First-principles data

Rh4Mn (No. 87) by r2SCAN -> volume scaling exponent of the magnetic moment 0.76, bulk modulus (K) 229 GPa
Y6MgSn2S14 (P3) by r2SCAN -> shortest Sn–S distance 2.37 angstrom, shortest Mg–S distance 2.54 angstrom, shortest Y–S distance 2.71 angstrom